Calculated properties

LDA run on V₂WTaS₈ (Pmm2), point defect Fe_V (site 1 of 2), site fraction 1/4 finished: density of states within about 0.4 eV of the Fermi energy = 0.416 states/eV per atom, net spin magnetization integrated over the cell = 0.001 μ_B, maximum local spin moment = 0.001 μ_B